{"formula": "hydroxylated wz-ZnO(0001) with 5.6 bridging OH per nm²", "case": "reaction O-H* + ZnEt2 → O-ZnEt* + C2H6 (first ligand exchange), 1.08 nm² slab cell", "xc": "ωB97M-V//r2SCAN+rVV10", "remark": "not checked against measurements; other bonds change too; the polar slab has an unscreened field", "net reaction energy including product desorption, from separated reactants to separated products [eV]": -1.36, "desorption energy of the gaseous product [eV]": 0.44}
{"formula": "cubic indium(III) oxide", "case": "Ir substituting for In, ground-state structure at each charge state q", "xc": "DD-r2SCAN", "remark": "the supercell may bias an open shell's anisotropy; not checked against measurements", "algebraically smallest eigenvalue of Pij, the elastic dipole tensor, in the +2 charge state with EF at the valence-band edge (positive if the crystal expands) [eV]": -5.9, "intermediate principal double-force moment of the defect (elastic dipole, positive = expansive), charge +2, Fermi level at the top of the valence band [eV]": -3.6, "most positive principal value of the elastic dipole tensor for charge state +2, Fermi level pinned at the VBM (positive for an expansive defect) [eV]": -1.7}
{"formula": "gas-phase dissociation SiMe2(NiPr2)⁻ → SiMe(NiPr2) + CH3⁻", "xc": "ωB97M-V//ωB97X-D3(BJ)", "remark": "not checked against measurements", "fragmentation energy at 0 K [eV]": 2.92}
{"formula": "asymmetric 26.5° grain boundary (7 -12 4)/(-13 -6 2) (Σ19) in bcc Mo", "xc": "PBEsol", "remark": "not checked against measurements", "specific grain boundary energy [J m-2]": 1.51}
{"formula": "interstitial oxygen in amorphous indium gallium zinc oxide (In:Ga:Zn = 4:1:1)", "case": "at a site where it rests at charge 0 as a peroxide ion, with O bonded to In at 2.12 Å, Ga at 2.18 Å, and O bonded to Zn at 1.97 Å, In at 2.12 Å", "xc": "HSE06 (relaxed in HSE06)", "remark": "a learned potential made the glass; not checked against measurements, and a related check on crystals missed; the RPA puts such levels lower in energy; one site in one model; includes a lasting rearrangement of the glass; the glass itself moved as HSE06 relaxed it", "Ec − ε(0/-2) [eV]": 1.19}
{"formula": "(Zn, W)-codoped w-GaN with Zn on 6.25% and W on 2.08% of cation sites", "case": "no applied stress, one SQS realization with cell contents Ga44Zn3WN48, uniformly poled (one domain)", "xc": "LDA", "remark": "not checked against measurements", "elastic stiffness C11 [GPa]": 351, "elastic stiffness C12 [GPa]": 137, "elastic stiffness C13 [GPa]": 101, "elastic stiffness C33 [GPa]": 379, "elastic stiffness C44 [GPa]": 90}
{"formula": "gas-phase dissociative ionization e⁻ + GeH2(py) → GeH(py) + H⁺ + 2 e⁻", "case": "py: pyridine", "xc": "ωB97M-V//ωB97X-D3(BJ)", "remark": "not checked against measurements", "thermochemical threshold at 0 K [eV]": 16.38}
{"formula": "clean RuAl(110) surface", "case": "surface Ru atom (bonded to H, 6 Al and 4 Ru; level with the adsorbate-free surface's top heavy atom; one of 2 alike) beside intact adsorbed HNEt2, surface coverage 1.00 nm⁻²", "xc": "r2SCAN on r2SCAN+rVV10 geometries", "Bader atomic charge q(Ru) in the electronic ground state [e]": -1.75, "QTAIM charge of Ru in the presence of the core hole, including the hole's charge [e]": -1.58}
{"formula": "N_Al in RhAl(110) (top surface layer, Al/Rh-terminated)", "case": "N displaced from the lattice site after relaxation", "xc": "r2SCAN+rVV10 on rescaled rev-vdW-DF2 geometries", "remark": "the same calculation in rev-vdW-DF2 missed its lab check on pure metals; metastable, as the impurity lies lower away from the site", "substitution energy E_sub with NH3 gas minus 3/2 H2 as the N reservoir and solid Al as the Al reservoir [eV]": 4.80, "energy change on moving the impurity to this site from an equivalent site 4.3 Å below the surface [eV]": -1.37}
{"formula": "beta-silicon nitride", "sg": "P63/m", "case": "interstitial O atom, spin-polarized, total moment 1 μB at charge state -1 and 0 μB at charge state -2", "xc": "DD-r2SCAN", "remark": "one charge is never the lowest (negative U)", "ΔQ (-1/-2) [amu^½ Å]": 6.70, "peak atomic displacement for the -1/-2 charge-state pair [Å]": 0.84}
{"formula": "O vacancy in a sandwich of amorphous HfO2 between TaN(001) electrodes", "case": "interface #1, 7.7 Å from the electrode's outermost atomic layer, in amorphous HfO2, CN = 4 (Hf), 8.0×10¹³/cm²", "xc": "LAK", "remark": "one site in one model; only metastable here; not checked against measurements", "E_form (EF = electrode Fermi level, μ referenced to molecular O2) [eV]": 6.60, "reaction energy for O scavenging from this site by the electrode, interstitial incorporation in its interior (negative = exothermic) [eV]": 5.49, "O scavenging energy, site to pre-existing electrode N vacancy (negative if favorable) [eV]": 5.20, "energy to move O from this site to the nearer interface (negative if favorable) [eV]": 1.33}
{"formula": "single Rh adatom at an Ti-substituted A-type step of Rh(111), with every second edge atom replaced by Ti", "xc": "transition-state theory on PBEsol", "remark": "the same calculation in r2SCAN+rVV10 missed its lab check on barriers; the added element's arrangement is assumed", "terrace hopping rate per path at 25 °C [s⁻¹]": 2.1e+08, "terrace hopping rate per path at 100 °C [s⁻¹]": 1.4e+09, "terrace hopping rate per path at 250 °C [s⁻¹]": 1.1e+10, "terrace hopping rate per path at 400 °C [s⁻¹]": 3.7e+10}
{"formula": "amorphous 1:1:4 indium-gallium-zinc oxide", "case": "nearest metal to an H on metal at an O vacancy holding one H (charge -1; with two electrons trapped on metals)", "xc": "HSE06 on r2SCAN geometries", "remark": "such values missed their lab check; a learned potential made the glass; most sites may ionize in a larger cell; some sites include a lasting rearrangement of the glass; most sites are probably less stable than at charge +1", "⁶⁷Zn QCC magnitude (C_Q), avg. of 8 sites where the metal is Zn [MHz]": 17.9, "⁶⁷Zn C_Q magnitude (min of 8 Zn sites) [MHz]": 7.0, "8-site maximum of the magnitude of C_Q = eQV_zz/h for Zn-67 where the atom in question is Zn [MHz]": 33.7, "1σ spread in the magnitude of C_Q(⁶⁷Zn) across 8 Zn sites [MHz]": 8.2, "gallium-71 quadrupolar coupling magnitude C_Q averaged across 4 sites where the atom is gallium [MHz]": 16.2, "minimum absolute ⁷¹Ga quadrupolar coupling constant C_Q among 4 sites where that atom is Ga [MHz]": 13.0}
{"formula": "gaseous Sn(O)Me2", "case": "name: dimethyloxotin", "xc": "ωB97M-V//ωB97X-D3(BJ)", "remark": "the ion is at best metastable", "ΔE for cation relaxation from the neutral equilibrium structure [eV]": -0.38}
{"formula": "wurtzite AlN alloyed with Nd at 33.3% of the cation sites", "case": "no applied stress, one SQS realization with cell contents Al32Nd16N48, uniformly poled (one domain)", "xc": "r2SCAN", "remark": "not checked against measurements", "piezoelectric coefficient e33 [C/m2]": 1.40, "piezoelectric coefficient e31 [C/m2]": -0.77, "piezoelectric coefficient e15 [C/m2]": -0.58, "piezoelectric modulus e31,f of a laterally clamped film [C/m2]": -1.40}
{"formula": "Si(100)-p(2×2) (clean, buckled dimers)", "case": "band of the symmetric N-C stretch of CH3 bonded to N (mixed with the rock of CH3 bonded to N; Si-N stretch of N bonded to two C and Si; one mode per cell) at the reacting site after the step SiMe3(NMe2) → SiMe3* + NMe2*, lateral cell size 1.2 nm²", "xc": "rev-vdW-DF2", "remark": "the product may have lower forms", "mean bond length ⟨r⟩ of the stretching bonds [Å]": 1.455}
{"formula": "gas-phase dissociative electron attachment e⁻ + Sn(OMe)2 → Sn(OMe)⁻ + OCH3", "xc": "PBE0-D3(BJ)//ωB97X-D3(BJ)", "remark": "not checked against measurements", "thermochemical threshold at 0 K [eV]": 2.34}
{"formula": "COOH* dissociation to COH* + O* at the (111) surface of copper", "xc": "harmonic transition-state theory on r2SCAN+rVV10//rev-vdW-DF2", "remark": "the same calculation in rev-vdW-DF2 missed its lab check on barriers; probably too high; only an estimate, as no saddle converged", "log10(k1/s⁻¹), forward step, T = 200 °C": -6.6, "log10(k1/s⁻¹), forward step, T = 300 °C": -3.0, "log10(k1/s⁻¹), forward step, T = 400 °C": -0.4, "log10 of the reverse rate coefficient in s⁻¹ per surface site at 300 °C, for unit coverages of the reacting species": 7.7}
{"formula": "isolated H adatom on the bare GaN(10-10) surface", "xc": "transition-state theory on r2SCAN+rVV10", "remark": "this method missed its lab check on barriers", "single-path hopping rate in the most favourable direction at 25 °C [s⁻¹]": 1.4e-19, "single-path hopping rate in the most favourable direction at 100 °C [s⁻¹]": 4.1e-13, "single-path hopping rate in the most favourable direction at 250 °C [s⁻¹]": 1e-05, "single-path hopping rate in the most favourable direction at 400 °C [s⁻¹]": 0.14}
{"formula": "CH3C adlayer on the Si-terminated TaSi2 (10-12) facet", "case": "simulation cell of 1.53 nm² in the surface plane", "xc": "optB88-vdW//rev-vdW-DF2", "remark": "not checked against measurements; the surface itself rearranges", "adsorbate formation energy averaged over the layer, 7.9 nm⁻², with chemical potentials set by CH4(g) and H2(g) [eV]": 1.91, "adsorbate formation energy averaged over the layer, 8.5 nm⁻², with chemical potentials set by CH4(g) and H2(g) [eV]": 2.00, "adsorbate formation energy averaged over the layer, 9.8 nm⁻², with chemical potentials set by CH4(g) and H2(g) [eV]": 2.20, "adsorbate formation energy averaged over the layer, 10.5 nm⁻², with chemical potentials set by CH4(g) and H2(g) [eV]": 2.33}
{"formula": "NbRhSi (niobium rhodium silicide)", "sg": "Pnma", "case": "after r2SCAN structural relaxation, unit cell with b < a < c", "xc": "r2SCAN", "a-axis ρ₀λ figure of merit in the constant-mean-free-path approximation [×10⁻¹⁶ Ω m²]": 57.4, "resistivity–mean free path product for transport along b, constant-λ approximation [×10⁻¹⁶ Ω m²]": 41.7, "product of bulk resistivity and electron mean free path for current along c, with constant mean free path [×10⁻¹⁶ Ω m²]": 54.8, "ρλ (constant λ, from direction-averaged σ) [×10⁻¹⁶ Ω m²]": 50.3}
{"formula": "Y-Nb-Sn compound YNb6Sn6", "sg": "P6/mmm", "case": "r2SCAN-relaxed structure", "xc": "PBEsol + Boltzmann transport with a constant mean free path", "remark": "the same calculation in r2SCAN missed its lab check", "effective carrier density derived from the magnitude of the averaged Hall coefficient at 295 K [×10²² cm⁻³]": 0.561, "μH(295 K) per nm of mean free path [cm²/(V s)]": 2.36}
{"formula": "Pb single atom on freestanding graphene with a one-hexagon pore whose 6 edge atoms are singly passivated by H", "xc": "HSE06+rVV10 on r2SCAN+rVV10 geometries", "remark": "the same calculation in r2SCAN+rVV10 missed its lab check", "maximum binding energy over all sites, relative to the free atom (positive = bound) [eV]": 1.09, "ETS (through-sheet penetration, free atom = 0) [eV]": 1.00, "relative energy of the deepest site (zero: adatom on pristine sheet) [eV]": -0.64, "transition-state energy of through-layer migration, adatom on the pristine layer as reference [eV]": 1.46}
{"formula": "GeH2F → GeHF + H (gas phase)", "xc": "B2GP-PLYP-D3(BJ)//ωB97X-D3(BJ)", "remark": "not checked against measurements", "BDE at 0 K [eV]": 1.81}
{"formula": "gas-phase dissociation Co(NMe2)⁻ → Co + NMe2⁻", "xc": "ωB97M-V//ωB97X-D3(BJ)", "remark": "not checked against measurements", "fragmentation energy at 0 K [eV]": 2.86}
{"formula": "amorphous Ga-Zn oxide (Ga:Zn = 1:2)", "case": "Zn atom (neighbours O at 1.92, 1.93, 1.98 and 2.16 Å; nearest metal Ga at 2.86 Å; 5.1 Å from the defect) at an O vacancy (charge +1; the missing O was bonded to 1 Ga and 3 Zn; nearest metals Ga at 1.6 Å, Zn at 2.3 Å, Zn at 2.4 Å, Zn at 2.5 Å and Ga at 3.5 Å)", "xc": "r2SCAN", "remark": "a learned potential made the glass; this form is never the stable one in HSE06", "atomic s spin population ρs in the PAW sphere [electrons]": 0.002, "p-orbital spin population in the atom's PAW sphere [electrons]": 0.003, "d spin density integrated over the atom's PAW sphere [electrons]": 0.003}
{"formula": "organosilicate glass (SiCOH) with one methyl group to each Si (modelled as Si22C22O33H66)", "case": "reaction Si-CH3 + HF → Si-F + CH4 of one molecule with one Si-CH3 bond, at one 1.84 Å bond picked as typical, with the attacked Si bonded to 3 O and 1 C, and the leaving C to 3 H and 1 Si at angles of 109°, 111° and 113° to the bond, at the transition state", "xc": "r2SCAN+rVV10", "remark": "the glass is a bond-switching model", "imaginary vibrational frequency with the remaining glass atoms frozen [cm-1]": 607, "Si···C separation of the attacked centre and the leaving atom [Å]": 2.09, "Si–F_mol distance at the attacked Si [Å]": 2.02, "distance between the F of the molecule and the transferred H [Å]": 1.26, "r(leaving C···transferred H) [Å]": 1.27}
{"formula": "second activated complex formed when an aqueous OH⁻ ion cleaves the silicon–oxygen bond of the SiO2 model compound Si(OH)3-OSiH3", "case": "3 further explicit waters, etchant at 1 mol/L, associative path; at this point: Si-O breaks", "xc": "ωB97M-V/SMD//B3LYP-D4", "Si–O(leaving group) Wiberg bond index": 0.24, "central Si atomic charge (IAO) [e]": 1.89, "intrinsic atomic orbital (IAO) charge of the departing oxygen [e]": -1.05}
{"formula": "silicon carbide", "sg": "P63mc", "case": "Ge substituting for Si at the (0001) single Shockley-type stacking fault, (3,1) in Zhdanov notation,, 4H host, Zhdanov sequence running toward the Si-terminated surface, 0 charge state, energy zero at its bulk hexagonal site", "xc": "HSE06 on r2SCAN geometries (VASP)", "remark": "not checked against measurements", "relative defect energy ΔE at a cubic (k) site 0.9 Å from the fault mid-plane towards the anion-polar face [eV]": 0.019, "E_seg (hexagonal stacking, 1.6 Å from the fault midplane toward the cation face) [eV]": 0.001}
{"formula": "amorphous InGaZnO4 (cooled at 3 K/ps)", "case": "Zn atom (bonded to 4 O; to 5 O without the defect; 2.30 Å from the defect) at an O vacancy holding one H (charge +1; as H on metal; the missing O was bonded to 1 In, 1 Ga and 2 Zn; nearest metals Zn at 1.8 Å, In at 2.2 Å, Zn at 2.3 Å, Zn at 3.0 Å and Ga at 3.1 Å)", "xc": "r2SCAN", "remark": "not checked against measurements; a learned potential made the glass; without the cell's charged background, about 0.2 eV higher per unit of positive charge; with the core hole its sign may differ", "Zn 1s binding energy shift without final-state effects, relative to the Zn average in the defect-free film [eV]": 0.24, "initial-state chemical shift of the Zn 1s XPS binding energy from the same atom's defect-free value [eV]": 0.30}
{"formula": "SiO2(101) (α-cristobalite, single SiOH: 4.9 nm⁻²)", "case": "intact adsorbed EtOH, surface coverage 0.61 nm⁻²", "xc": "r2SCAN on r2SCAN+rVV10 geometries", "vacuum-level shift upon adsorption (vs. the adsorbate-free surface) [eV]": -0.46}
{"formula": "delta-ZnCl2 (100)", "case": "ligand transfer Cl* + HCOOH → HCOO* + HCl, which hands HCOO to a top Zn atom (originally bonded to 4 Cl), lateral cell area of 1.82 nm²", "xc": "r2SCAN+rVV10", "remark": "not checked against measurements", "adsorption energy before reaction (negative if bound) [eV]": -0.50, "reaction energy ΔE = E(separated products) − E(separated reactants) [eV]": 0.20, "ΔE from separated reactants to adsorbed products, prior to desorption [eV]": -0.06, "product desorption energy [eV]": 0.26}